Computed values

Task: estimate the r2SCAN result for Ag5RhMg6 (space group #71) (remark: metallic, and in good metals electrons carry most of the heat).
Answer: B/G ratio 2.53, longitudinal sound velocity 4.33 km/s, shear wave velocity 2.20 km/s, Debye velocity 2.47 km/s, characteristic Debye temperature Θ 284 K and minimum lattice thermal conductivity 0.72 W m⁻¹ K⁻¹